Calculated properties

According to r2SCAN ΔSCF on r2SCAN+rVV10 geometries, a surface O atom (bonded to Hf, and to Si of the adsorbate; accepting an H bond from O; 1.1 Å below the adsorbate-free surface's top heavy atom) beside reacted SiCl4 (split into Cl3Si (on O) and Cl (on Hf)) on a-HfO₂ (6.7 OH/nm²) (θ = 0.84 nm⁻²) (remark: its lab check passed, but had no case like this; one small patch, and a learned potential made the glass; other products may be lower) has a binding energy Eb of the oxygen 1s level with respect to the vacuum level of the surface without adsorbates (calibrated to one measured line) of 536.11 eV, an O 1s relative binding energy (substrate line set to zero) of 1.76 eV, an O 1s initial-state shift vs. the substrate line of 0.99 eV and a final-state (screening) contribution to the O 1s binding energy shift from the substrate line of 0.77 eV.

At the ωB97M-V//PBE0-D3(BJ) level, the gas-phase reaction Sb(OH)2 → Sb(OH) + OH (remark: not checked against measurements) shows a bond strength as the dissociation enthalpy at T = 298 K of 333.4 kJ/mol, a ΔGr at 298 K and 1 bar of 296 kJ/mol, a ΔGr at 500 K and 1 bar of 269 kJ/mol and a ΔGr at 700 K and 1 bar of 243 kJ/mol.

According to PBEsol on r2SCAN+rVV10 geometries, a substrate-free ZrO₂ film with a thickness of 6 cation layers, cut parallel to the (001) plane of the polar Pca21 crystal ([001] polar axis, two-sided H₂O adsorption, 3 per side per 27 Å² cell, sides defined by the as-cut polarization) (remark: the same calculation in r2SCAN+rVV10 missed its lab check; the film left that phase as it relaxed, and what it became depends on the search; rough, as the bare film leaves this phase) has a mean H₂O uptake energy per molecule, relative to the adsorbate-free film (negative if downhill) of -1.212 eV.

At the optB88-vdW//rev-vdW-DF2 level, the reaction HI* + O* → OH* + I* on Si-terminated tetragonal MoSi₂(112) (remark: not checked against measurements) shows a reaction energy at infinite separation of the adsorbed species of -1.66 eV.

At the HSE06 on r2SCAN+rVV10 geometries level, anatase-phase TiO₂ in which germanium replaces 7 of the titanium atoms in 8 formula units (quasi-random site occupation (one cell), zero-stress geometry) (remark: the same calculation in r2SCAN+rVV10 missed its lab check; these methods wrongly put other TiO2 phases below rutile) shows a total energy with respect to the rutile phase of 152.6 meV per formula unit.

At the LAK on r2SCAN geometries level, Ge-doped 4H-SiC (P6₃mc, 1.56% of Si sites substituted, 7.6×10²⁰ cm⁻³) (dopants: neutral and periodic, site: hexagonal, neighbors: 4 C, lattice: undoped r2SCAN, site symmetry: 3m, SOC: off) (remark: not checked against measurements; another form is close in energy, and other methods may prefer it) shows a calculated energy gap between the highest occupied and lowest unoccupied bands of the doped cell on the k-point mesh of 3.006 eV.

According to r2SCAN-D4//ωB97X-D3(BJ), the gas-phase dissociative electron attachment e⁻ + Si(OH)2(OMe)2 → Si(OH)2(OMe)⁻ + OCH3 (remark: not checked against measurements) has a 0 K thermochemical limit for the reaction of 3.79 eV.

According to HSE06, an In atom (bonded to 5 O at 2.04 to 2.19 Å; 3.1 Å from the defect's centre; 3.4 Å into the amorphous InGa3Zn2O8 from the interface) at C on O's site with added H (charge +4; spin moment 1 μB; 1.0 Å into the amorphous InGa3Zn2O8 from the interface) in a stack of amorphous HfO2 on amorphous InGa3Zn2O8 (remark: one small model of the interface; includes a wider rearrangement of the stack; atoms move off their sites; a lower structure may be missing) has a net charge on In from ground-state IAO population analysis of 1.26 e.